Computed values

## gas-phase formation of SiCl3OOH and H2 from SiHCl3 and H2O2 by protonolysis
transition-state theory with Eckart tunneling on r2SCAN-D4//ωB97X-D3(BJ) results
remark: the same calculation in ωB97M-V missed its lab check on rates
log10 k at 100 °C (high-pressure limit, k in cm³ molecule⁻¹ s⁻¹): -30.0
log10 k at 200 °C (high-pressure limit, k in cm³ molecule⁻¹ s⁻¹): -26.8
log10 k at 300 °C (high-pressure limit, k in cm³ molecule⁻¹ s⁻¹): -24.6
log10 k at 400 °C (high-pressure limit, k in cm³ molecule⁻¹ s⁻¹): -23.0

## amorphous 2:3:1 indium-gallium-zinc oxide, O atom (neighbours Ga at 1.88 Å (which has 4 O), Ga at 2.09 Å (3 O), Zn at 2.12 Å (5 O), In at 2.16 Å (4 O); 2.49 Å from the defect) at an O vacancy (charge +1; the missing O was bonded to 1 In and 2 Ga; nearest metals Ga at 1.7 Å, In at 2.1 Å, Ga at 2.3 Å, Ga at 3.2 Å and Ga at 3.7 Å)
HSE06 on r2SCAN geometries results
remark: a learned potential made the glass; this form is never the stable one in HSE06
s contribution to the local spin moment in the PAW sphere: 0.007 electrons
p component of the local spin magnetization in the PAW sphere: 0.037 electrons

## H2SO4-mediated Si–O bond hydrolysis in Si(OSiH3)(OH)2–OSiH3 (SiO2 cluster model) in water, 3 additional explicit water molecules, 1 M preassociated etchant, associative pathway
ωB97M-V/C-PCM//B3LYP-D4 results
remark: this method missed its lab check
Δ‡G at 25 °C (greatest increase from the reactants or any preceding local minimum): 72.2 kJ mol⁻¹
per-bond log10 TST rate (rate in s⁻¹) for 1 M preassociated etchant at T = 25 °C: 0.1

## H2 adsorbed on the Mo(110) surface precovered with 2.9 × 10^14 (CH3)3CN/cm², surface cell area 1.75 nm²
rev-vdW-DF2 results
remark: an adsorbed state may be short-lived; it may split as it lands
shortest adsorbate-to-substrate H–Mo bond distance: 1.88 Å
intramolecular H–H bond length of the adsorbed species: 0.89 Å

## uncovered amorphous Al2O3 surface, reaction Al* + 3 HCl(g) + CO(g) → Al vacancy holding 3 H + AlCl3(CO)(g) at a top Al atom (originally bonded to 3 O), 1.11 nm² surface cell
rev-vdW-DF2//r2SCAN+rVV10 results
remark: not checked against measurements; one patch of a glass that a learned potential made
overall reaction energy per atom removed: -2.45 eV

## gaseous BMe2(NCO), name: (isocyanato)dimethylborane
CCSD(T)//ωB97X-D3(BJ) results
remark: not checked against measurements; the ion is at best metastable
EA_ad: -0.28 eV
anion vertical detachment energy: 1.15 eV

## TiN (Fm-3m), Mo migration by the interstitial mechanism
DFT-r2SCAN results
Bader charge on Mo in the most stable configuration: 0.70 e
μ(Mo) in the lowest-energy state: 0.0 Bohr magnetons
relaxation volume in the lowest-energy state: 25.2 Å3
shortest Mo-N distance in the lowest-energy state: 1.95 Å
shortest Mo-Ti distance in the lowest-energy state: 2.09 Å

## Cl-covered Cu(110) at a coverage of 11.2 Cl atoms/nm², starting from the clean surface, 0.72 nm² surface cell
r2SCAN+rVV10 results
remark: a rebuilt layer, which a real surface needn't reach; from a provisional projection
⟨ICOHP⟩ of intact Cu–Cu back bonds, before modification, surface Cu sites taking up 1 added Cl: -0.83 eV
mean ICOHP of the intact Cu–Cu back bonds after modification, for surface Cu bonded to 1 added Cl: -0.80 eV

## gaseous ReO3Cl⁺, doublet, cation of: chlorotrioxorhenium
ωB97X-D3(BJ) results
largest angle subtended at Re by two O atoms: 109 deg

## single Fe atom on free-standing monolayer 1H-MoSe2 with one Se of the top layer substituted by O, at the first-order saddle point of the penetration path
r2SCAN+rVV10 results
out-of-plane position relative to the sheet center plane: -0.01 Å
QTAIM charge of Fe: 0.52 e
atomic moment of iron by Hirshfeld analysis: 1.90 Bohr magnetons
total spin moment of the cell: 2 Bohr magnetons
minimum Fe–O separation: 2.12 Å
minimum Fe–Mo separation: 2.26 Å

## interstitial Cl in amorphous In-Ga-Zn-O with an In:Ga:Zn atomic ratio of 10:1:1, at a site where it relaxes in charge state -1 to a chloride ion with Cl–In bond lengths of 2.68, 2.75 and 2.82 Å, Fermi level at the CBM, relative to ½Cl2
DFT-HSE06 results
remark: a learned potential made the glass; not checked against measurements; one site in one model
E_f (q = -1): -0.18 eV

## zinc–oxygen bond breaking in Zn(OH)(H2O)2–OIn(OH)2(H2O) on reaction with HF in water (cluster model of an oxide of indium, gallium, zinc or tin, for example IGZO or ITO), 3 additional explicit water molecules, 1 M etchant, pathway in which the metal first binds the incoming group
r2SCAN-D4/SMD//B3LYP-D4 results
remark: this method missed its lab check; the change with temperature is unreliable; the metal has fewer neighbors than in many solids, so may react far more easily than its film; the metal may hold too few waters; ωB97M-V's barriers on metals are below measured ones; forms with a further bridge, which can be much lower, were left out
log10 of the Eyring rate constant per bond (s⁻¹) at 80 °C and 1 M etchant: 7.6

## a-InGaO (In:Ga = 1:1), Ga atom (bonded to 4 O; 1.85 Å from the defect) at an O vacancy (charge +2; the missing O was bonded to 1 In and 2 Ga; nearest metals Ga at 1.8 Å, In at 2.3 Å, Ga at 2.7 Å, Ga at 2.8 Å and In at 3.2 Å)
DFT-r2SCAN results
remark: not checked against measurements; a learned potential made the glass; includes a lasting rearrangement of the glass; without the cell's charged background, about 0.2 eV higher per unit of positive charge; with the core hole its sign may differ
initial-state chemical shift of the Ga 1s binding energy from its mean in the defect-free film: -0.30 eV
ΔEB(Ga 1s, initial state) with respect to the same site in the defect-free cell: -0.03 eV

## the fcc Ir(111) / CsCl-type RuAl(110) junction, listed from the bottom up, matched at 15:8 surface cells, strained by up to 1.7%, close-packed rows parallel
LAK + Landauer transport results
remark: the same calculation in r2SCAN missed its lab check on sharp joins of pure metals; an idealized interface
AR: 1.25 fΩ m²
average electron reflection coefficient, incident from the bottom Ir: 71.0 %
mean electron reflection probability, upper RuAl side: 60.9 %
ballistic Landauer conductance per unit area: 0.5282 ×10¹⁵ S/m²

## S substituting for Si at the (112)[1-10] symmetric tilt grain boundary in C11b MoSi2, 1.22 solute atoms per nm²
DFT-PBEsol results
remark: not checked against measurements
lowest segregation energy relative to the same kind of site in bulk MoSi2 (negative if bound): -0.95 eV

## Bi-for-O substitution in a freestanding monolayer of BiOCl
r2SCAN+rVV10 with spin–orbit coupling results
remark: the same atoms are lower as another defect; one charge is never the lowest in HSE06 (negative U); such values missed their lab check
(+1/0) donor level above the valence band: 1.84 eV
(+1/0) donor level below the conduction band: 1.00 eV
(+1/0) charge transition level relative to the vacuum level: -5.89 eV
(0/−1) acceptor level above the valence band: 1.76 eV
(0/−1) acceptor level below the conduction band: 1.09 eV
(0/-1) charge transition level relative to the vacuum level: -5.98 eV

## Al2O3 on In0.5Ga0.5As(001) (cation-term.), model's 6 O atoms bonded to four Al in the amorphous Al2O3 in a stack
PBEsol on HSE06 geometries results
remark: atoms' shifts narrowly missed their lab check; one small model of the interface; the alloy is an ordered stand-in
average initial-state O 1s core-level shift relative to the mean binding energy inside the amorphous Al2O3: -0.01 eV
lower end of the range of initial-state O 1s binding energy shifts from the average line inside the amorphous Al2O3: -0.28 eV
maximum O 1s binding-energy shift in the initial-state approximation, referenced to the mean in the amorphous Al2O3 interior: 0.34 eV

## the gas-phase reaction Rh(iPr-amd)(C2H4)2 + H2 → RhH(C2H4)2 + HiPr-amd, iPr-amd: N,N'-diisopropylacetamidinato
transition-state theory on PBE0-D3(BJ) results
remark: not checked against measurements; the saddle lies below the separated products; oxidative addition wasn't searched
log10 of the rate per molecule in s⁻¹ at a co-reactant partial pressure of 100 Pa and 200 °C: -3.1
log10 of the rate per molecule in s⁻¹ at a co-reactant partial pressure of 100 Pa and 300 °C: -2.0
log10 of the rate per molecule in s⁻¹ at a co-reactant partial pressure of 100 Pa and 400 °C: -1.2

## wurtzite GaN with Sc on 41.7% of the cation sites, (0001) film at -1% biaxial strain, one quasi-random Ga28Sc20N48 cell, lowest unconstrained path found for polarization reversal in 48 formula units
DFT (LDA) results
remark: not checked against measurements
activation barrier for ferroelectric switching: 78.5 meV per formula unit

## amorphous 3:1:2 indium-gallium-zinc oxide, O atom (bonded to 2 In and 1 Zn; to 3 In and 1 Zn without the defect; 2.74 Å from the defect) at interstitial H (charge +1; as a hydroxyl; nearest metals Zn at 2.5 Å, Ga at 2.5 Å, In at 2.6 Å, In at 2.8 Å and In at 2.9 Å)
DFT-r2SCAN results
remark: not checked against measurements; a learned potential made the glass; without the cell's charged background, about 0.2 eV higher per unit of positive charge; with the core hole its sign may differ
initial-state chemical shift of the O 1s binding energy from its mean in the defect-free film: -0.03 eV
ΔEB(O 1s, initial state) with respect to the same site in the defect-free cell: 0.28 eV

## nitrogen substituting for oxygen in amorphous indium zinc oxide with In:Zn = 1:1, O site, d(O–Zn) = 1.93, 1.95, 2.18 Å and d(O–In) = 2.05 Å in the defect-free cell
DD-PBE0 results
remark: a learned potential made the glass; not checked against measurements, and a related check on crystals missed; one site in one model
(+1/−1) transition level below the conduction band: 0.69 eV
(+1/−1) transition level above the valence band: 1.97 eV

## bare W(110), reaction HfCp2Me2 → Hf(C5H5)2Me* + Me* (HfCp2Me2 = bis(cyclopentadienyl)dimethylhafnium) at a full inhibitor layer of bis(dimethylamino)dimethylsilane (bound by SiMe2(NMe2)2 → SiC4H12N* + C2H6N*; 1.3 per nm²), less one molecule per cell,, 1.48 nm² cell, gas at 10 Pa
transition-state theory on rev-vdW-DF2//r2SCAN+rVV10 results
remark: not checked against measurements; the product can fall back, so it assumes a further step that takes 1 s; with estimated vibrations
log10(r_net / s⁻¹) per site at 150 °C, competing reactions neglected: -6.2
log10(r_net / s⁻¹) per site at 250 °C, competing reactions neglected: -5.1
log10(r_net / s⁻¹) per site at 350 °C, competing reactions neglected: -6.4

## missing O atom near the interface of a GeO2 film on Ge(001), distance to interface 2 = 0.1 Å, in a-GeO2, Ge coordination number 2
TASK results
remark: one site in one model; a metastable level in HSE06; the same calculation in HSE06 missed its lab check
defect level (-1/-2) above EV of germanium: 0.71 eV

## gas-phase bond fission of HfF4(CO) yielding HfF3(CO) + F
B2GP-PLYP-D3(BJ)//ωB97X-D3(BJ) results
remark: not checked against measurements
bond dissociation energy at 0 K: 6.62 eV